Calculated properties

Compound & Space group & Case & Theory & Remark & Result \\
\hline
Si(100)-(2×1) with the dangling bond of every dimer atom saturated by one Cl & - & reacted GaMe3 (split into C2H6ClGa (with Cl from the slab, with no bond to the surface) and CH3 (on Si)), adsorbed at a surface density of 0.85 × 10¹⁴ per cm² & r2SCAN on r2SCAN+rVV10 geometries & other products may be lower & vacuum level (VL) shift due to the adsorbate, referenced to the adsorbate-free surface -0.25 eV \\
the intermediate in the aqueous cleavage of the Zn-O bond of Zn(OH)(H2O)2-OZn(OH)(H2O)2 (a cluster model of an oxide of In, Ga, Zn or Sn, such as IGZO or ITO) by HO2⁻ (keeping its O-O bond) & - & 3 further explicit waters, etchant at 1 mol/L, a path on which the metal first binds the new group; at this point: with the bond whole and a new group other than water on the metal & ωB97M-V/SMD//B3LYP-D4 & - & Wiberg bond index (WBI) for the Zn-O bond to the departing group 0.15; IAO charge on the central Zn atom 1.54 e; IAO partial charge of the leaving oxygen atom -1.10 e \\
Pca2_1 HfO$_2$:(Y,Ge) with 12.5% Y and 6.25% Ge on the cation sublattice and 3.12% charge-compensating V_O on the O sublattice & - & unstressed, one Hf$_{26}$Y$_4$Ge$_2$O$_{62}$ SQS, +P to −P along the lowest unconstrained path located, 32 f.u. switched & r2SCAN meta-GGA & not checked against measurements & polarization switching barrier 21.0 meV per formula unit \\
diamond-cubic Ge & Fd-3m & In migration by the interstitial mechanism, path: the lowest for long-range travel, charge +1 & DFT (PBEsol) & a rival form or path lies close; the same calculation in r2SCAN missed its lab check & minimum eigenvalue of ΔP$_{ij}$ = P$_{ij}$(saddle) − ⟨P$_{ij}$(ground state)⟩, averaged over orientations, P being the elastic dipole tensor (positive for expansion) -3.9 eV; intermediate principal value of the saddle-point elastic dipole tensor relative to the orientation-averaged ground state (positive = expansive) 4.6 eV; maximum eigenvalue of the elastic dipole difference P$_{saddle}$ − ⟨P$_{gs}$⟩, with ⟨ ⟩ the average over orientations (positive = expansive) 6.8 eV \\